Compound & Symmetry & System & Functional & Remark & Result & measured \\
\hline
β-PbO2 & P42/mnm & - & r2SCAN & - & lattice parameter along the a axis 4.985 Å; c 3.405 Å; volumetric mass density 9.387 g/cm^3; average nearest-neighbor distance 2.166 Å & a = 4.94, c = 3.36 Å (rutile type), density 9.37 g/cm³ (tetragonal) \\
ZrHfSbP & R3m & - & PBEsol & - & ΔH$_{f}$ -1.11 eV atom⁻¹ & - \\
Ba$_{2}$SeF$_{2}$ & I4/mmm & - & HLE17 & doubtful & hole eff. mass (directional harmonic avg.) 1.406 m_e & - \\
Zn$_{3}$NiSc$_{2}$ & R$\bar{3}$m & - & PBEsol & - & elastic tensor component C$_{33}$ 193.2 GPa; elastic tensor component C$_{44}$ 62.05 GPa; free-carrier plasma energy averaged over all directions 4.408 eV; in-plane Drude plasma frequency 4.478 eV; c-axis unscreened plasma energy 4.263 eV; directionally averaged resistivity–mean free path product 10.81 10⁻¹⁶ Ω m² & - \\
Al$_{2}$PtCa & R3m & - & PBEsol & - & softest optical mode frequency at q = 0 (negative if unstable) 129.9 cm-1; phonon contribution to the basal-plane electrical resistivity at room temperature 12.48 μΩ·cm; ρ$_{c}$ (phonon-limited, 300 K) 27.14 μΩ·cm; EPC constant λ 0.399; mean free path l$_{e}$ of conduction electrons at room temperature 9.861 nm & - \\
MgLaNi2Sb2 & P-3m1 & - & r2SCAN & - & density of electronic states g(E) within roughly 0.2 eV on either side of the Fermi level 0.508 states/eV per atom & - \\
TlK$_{2}$Cl$_{3}$ & Immm & - & SevenNet-0 (machine-learned potential) & - & cell volume per atom 33.0 Å^3/atom & - \\
SrTiSi2O7 & Cmcm & - & LDA & - & calculated E$_{gap}$ 3.69 eV & - \\
AuNi$_{4}$Sc & F$\bar{4}$3m & +3.6% [111] uniaxial strain & r2SCAN & - & density of electronic states g(E) within roughly 0.2 eV on either side of the Fermi level 0.956 states/eV per atom; ΔE vs. the undeformed cell 11.29 meV per atom; tension-positive uniaxial stress 7.705 GPa & - \\
ZrHfPb$_{2}$O$_{6}$ & P1 & - & HISS & - & cell volume per atom 14.3 Å^3/atom & - \\
TiMoGeSi3 & C2 & - & r2SCAN & - & EPC constant λ 0.338; mean free path l$_{e}$ of conduction electrons at room temperature 7.628 nm & - \\
TaRbSe$_{2}$ & P$\bar{6}$m2 & - & r2SCAN & - & cell volume per atom 23.8 Å^3/atom & - \\
ZnPd$_{2}$TiLa & I$\bar{4}$m2 & - & r2SCAN & without LO-TO splitting & highest Γ-point phonon frequency 208 cm-1 & - \\
PdSrH$_{6}$ & R$\bar{3}$m & - & HSE06 & - & cell volume per atom 10.4 Å^3/atom & - \\
KCsS & F$\bar{4}$3m & - & PBEsol & - & bulk elastic modulus 18 GPa & - \\
Cr3Si-type PtV$_{3}$ & - & -1.5% [110] uniaxial strain & r2SCAN & - & density of electronic states g(E) within roughly 0.2 eV on either side of the Fermi level 1.354 states/eV per atom; ΔE vs. the undeformed cell 2.447 meV per atom; tension-positive uniaxial stress -4.016 GPa & - \\
LaPt2Ge2 & I4/mmm & - & PBEsol & - & density of electronic states g(E) within roughly 0.2 eV on either side of the Fermi level 0.633 states/eV per atom; free-carrier plasma energy averaged over all directions 4.789 eV; in-plane Drude plasma frequency 4.422 eV; c-axis unscreened plasma energy 5.450 eV; directionally averaged resistivity–mean free path product 12.52 10⁻¹⁶ Ω m²; in-plane ρλ product 13.93 10⁻¹⁶ Ω m² & - \\
tetragonal VLaO$_{4}$ & I4$_{1}$/amd & - & PBEsol & - & orientation-averaged phonon thermal conductivity at room temperature 7.700 W m⁻¹ K⁻¹; κ$_{L}$ perpendicular to c at room temperature 6.817 W m⁻¹ K⁻¹; lattice thermal conductivity κ$_{L}$ along c at room temperature 9.467 W m⁻¹ K⁻¹; mean phonon thermal conductivity κ$_{ph}$ at room temperature, excluding phonon-isotope scattering 7.706 W m⁻¹ K⁻¹ & - \\
Al$_{4}$NbSc & F$\bar{4}$3m & - & HSE06 & - & calculated E$_{gap}$ 0.00 eV & - \\
Zr6Zn2AlIn3 & I4mm & on the lattice of Ti6Zn2AlIn3 & r2SCAN & - & softest optical mode frequency at q = 0 (negative if unstable) 97.83 cm-1 & - \\
SnCu$_{2}$Mg & P4/mmm & - & r2SCAN & - & cell volume per atom 16.1 Å^3/atom & - \\
ZrMg$_{2}$O$_{4}$ & Imma & - & MACE-MPA-0 (machine-learned potential) & - & bulk elastic modulus 140 GPa & - \\
Cs2CN2 & C2/m & - & mBJ & doubtful & hole eff. mass (directional harmonic avg.) 2.268 m_e & - \\
GaCu$_{2}$Mg & Fm$\bar{3}$m & - & LDA & - & density of electronic states g(E) within roughly 0.2 eV on either side of the Fermi level 0.203 states/eV per atom; mean Fermi speed 12.48 10⁵ m/s & - \\
InAl2NAs2 & P3m1 & +1.5% biaxial strain in the (0001) plane & LDA & - & ΔE vs. the undeformed cell 4.803 meV per atom; average in-plane normal stress (+ tensile, − compressive) 2.532 GPa & - \\
8H-SiC & - & under 7.5 GPa pressure & DD-RSH-CAM & - & calculated minimum direct energy gap 4.133 eV & SiC (cubic, F-43m) at ambient pressure: smallest direct gap 6.0 eV (300 K) \\
NiAs-type NbS & - & +2% [1$\bar{1}$00] uniaxial strain & HSE06 & - & density of electronic states g(E) within roughly 0.2 eV on either side of the Fermi level 0.545 states/eV per atom; mean Fermi speed 6.557 10⁵ m/s; ΔE vs. the undeformed cell 3.956 meV per atom; tension-positive uniaxial stress 4.172 GPa & - \\
BiAg$_{3}$ & Pmmn & in the unit cell of Ag$_{3}$Sb & r2SCAN & - & density of electronic states g(E) within roughly 0.2 eV on either side of the Fermi level 0.255 states/eV per atom & - \\
ZnCaSr$_{2}$Ba & P4/mmm & - & PBEsol & - & ΔH$_{f}$ 0.00 eV atom⁻¹ & - \\
SnO & Pmn2$_{1}$ & - & HSE06 & - & calculated minimum direct energy gap 2.775 eV & SnO (P4/nmm): smallest direct gap 2.27 eV \\
Hf2CdN & Cmcm & - & PBEsol & - & density of electronic states g(E) within roughly 0.2 eV on either side of the Fermi level 0.434 states/eV per atom; isotropic shear modulus μ (Hill approximation) 85.43 GPa; Hill-averaged Young's modulus 214.8 GPa; Poisson's ratio (Voigt–Reuss–Hill average) 0.257; isotropic aggregate V$_{P}$ 4.567 km/s; transverse elastic wave velocity in the polycrystal 2.611 km/s & - \\
HgCd$_{3}$Sb$_{4}$As$_{4}$ & R3m & - & HISS & - & calculated E$_{gap}$ 0.00 eV & - \\